Computed values

Crystal  Symmetry  Case  Theory  Result
Mn3Sb2As  Cmcm, orthorhombic  double counting: fixed, kelvin: 600  PBEsol+DMFT at 600 K with a fixed double counting  magnetic ions' share of the states at the poorer edge of the gap by DMFT, taken as 0 if there is no gap or a wide band sets it 0.0 %
Ca2Cu3O4Br2  I4/mmm, tetragonal  -  r2SCAN+rVV10  density 4.53 g/cm³; cohesive energy 4.49 eV/atom